Computed values

When the reaction Al-N + H2S → Al-SH + H-N of one molecule with one Al-N bond in amorphous AlN (at one 1.97 Å bond picked as typical, with the attacked Al bonded to 4 N, and the leaving N to 4 Al at angles of 89°, 107° and 112° to the bond, in the product) is calculated with r²SCAN+rVV10 (remark: a learned potential made the glass; other bonds change too; the molecule falls apart with no barrier), the internuclear distance r between the attacked aluminum and the leaving nitrogen is 3.38 Å, the Al···S separation of the attacked centre and the guest molecule's S is 2.25 Å, the distance between the attacking molecule's sulfur and the transferring hydrogen is 1.95 Å and the distance between the leaving N and the transferred H is 1.04 Å.